Calculated properties

Mn2GaGe (I4mm) was studied in DFT-r2SCAN, where its ΔHf equals -0.11 eV atom⁻¹.
PaSn2Se4 (Pbam) was studied in r2SCAN+rVV10, where its ΔHf equals -0.92 eV atom⁻¹.
AgZnIn (P4/nmm) was studied in DFT-r2SCAN, where its ΔHf equals 0.00 eV atom⁻¹.
Ni4CuZn3 (R-3m) was studied in DFT-r2SCAN, where its ΔHf equals -0.18 eV atom⁻¹.